Computed values

With phonons alone in r²SCAN, at 300 K, we obtain for MoZnGa2 in I4/mmm a mean free path of electrons at 300 K in r2SCAN of 45.9 nm.